Calculations on NZr2 (space group #136) (+2.4% uniaxial strain along [001]) with r2SCAN yield a lattice parameter along the a axis of 5.386 Å, a c of 3.383 Å, a D_calc of 6.647 g/cm^3, an avg. NN distance rNN of 2.255 Å, a minimum distance from N to its nearest neighbors of 2.255 Å and a longest N–neighbour distance in the first coordination sphere of 2.297 Å.
Calculations on Ag2O (space group #225) (on the lattice of Na2O) with PBEsol yield an avg. NN distance rNN of 2.394 Å and an average distance from the Ag site to its 4 nearest neighbors of 2.394 Å.
Calculations on beta-LiAl (space group Fd-3m) with r2SCAN (remark: without LO-TO splitting) yield a maximum zone-center phonon frequency (no LO-TO splitting) of 364 cm^-1.
Calculations on MoReS2Se2 (space group #156) (at 4.5 GPa) with PBE+D3(BJ) yield a density of states within about 0.2 eV of the Fermi energy of 0.412 states/eV per atom.
Calculations on AgMnO3Tl (space group #62) with PBE+U yield a lattice parameter along the a axis of 13.49 Å, a b of 3.727 Å and a c of 8.475 Å.
With LDA, we obtain for MoO8V3 (space group #8) a formation energy per atom of -2.6 eV/atom.
Calculations on rock-salt TiN (space group Fm-3m) (-0.75% uniaxial strain along [110]) with WC yield a density of states within about 0.2 eV of the Fermi energy of 0.402 states/eV per atom and a mean Fermi speed of 7.307 10⁵ m/s.
Calculations on Zr3Si3Sb8 (space group P-6) with r2SCAN+SOC yield a density of states within about 0.4 eV of the Fermi energy of 0.570 states/eV per atom.